{"formula": "TiRh2Pt", "sg": "P4/mmm", "xc": "DFT (r2SCAN)", "mean net atomic charge of Ti from Bader analysis [e]": 1.61, "mean net atomic charge of Rh from Bader analysis [e]": -0.38, "mean net atomic charge of Pt from Bader analysis [e]": -0.84}
{"formula": "ZrRu2", "sg": "P6_3/mmc", "xc": "DFT (r2SCAN)", "mean net atomic charge of Zr from Bader analysis [e]": 1.59, "mean net atomic charge of Ru from Bader analysis [e]": -0.79}